First-principles data

According to PET-OMAD-S (machine-learned potential), intermetallic MgLaPdAg in R3m has a B_0 of 58 GPa.
According to PET-OMat-S+D3(BJ) (machine-learned potential), Ge₃As₂Sb in C2/m has a B_0 of 38 GPa.
At the DFT-PBEsol level, FePdNi3 in P-1 shows a B_0 of 215 GPa.
According to DFT-PBEsol, SrMgZn2 in R-3m has a B_0 of 36 GPa.
According to rigid-ion Morse (force field), Li₂BaGeO₄ in I-42m has a B_0 of 76 GPa.
According to hybrid DFT (HSE06), Pb2Zr3O8 in C2/m has a B_0 of 52 GPa.
At the DFT (r2SCAN) level, BaMo₃Te₃ (barium molybdenum telluride) in P6₃/m shows a B_0 of 51 GPa.
According to hybrid DFT (HSE06), Sc₄CSeS₂ in I4/mmm has a B_0 of 108 GPa.
According to DFT-PBEsol, Ni₄S (nickel sulfide) in P-42₁c has a B_0 of 205 GPa.
According to DFT-PBEsol, Ti4Cu3 in P6/mmm has a B_0 of 141 GPa.
At the DFT-PBEsol level, intermetallic Fe₂Co₂PtNi in P-3m1 shows a B_0 of 230 GPa.
At the DFT-PBEsol level, Ru2PtAg in R3m shows a B_0 of 241 GPa.
According to MACE-MPA-0 (machine-learned potential), intermetallic Nb₂RuAl₃ in P6₃/mmc has a B_0 of 142 GPa.
At the MACE-MPA-0 (machine-learned potential) level, Zr₃Ti₃SiAs₂ in P-62m shows a B_0 of 147 GPa.
According to DFT-PBEsol, intermetallic Hf₂Ir in I4/mmm has a B_0 of 178 GPa.
According to DFT-PBEsol, HfNi₃Ge₂ (hafnium nickel germanide) in P6₃/mmc has a B_0 of 185 GPa.
According to r2SCAN+rVV10, InGeTe3 in P-31m has a B_0 of 27 GPa.
At the DFT-PBEsol level, intermetallic Nb₂MoCo in Fm-3m shows a B_0 of 217 GPa.
At the PET-MAD-S 1.6 (machine-learned potential) level, LiSrMgSiN₃ in C2/m shows a B_0 of 105 GPa.
At the MACE-MPA-0 (machine-learned potential) level, BeZn7Te8 in Amm2 shows a B_0 of 48 GPa.
At the PET-MAD-S 1.6 (machine-learned potential) level, Cd₃Hg₂SeS₄ in Imm2 shows a B_0 of 55 GPa.
At the PET-OMAD-S (machine-learned potential) level, Y₂Pd₁₂BiSb (yttrium palladium bismuth antimonide) in I4/mmm shows a B_0 of 147 GPa.
At the MACE-MPA-0 (machine-learned potential) level, Ca₃RhIn₃Ge₂ (calcium rhodium indium germanide) in P-62m shows a B_0 of 58 GPa.
According to MACE-MPA-0 (machine-learned potential), ZrTa2N4 in Cmcm has a B_0 of 257 GPa.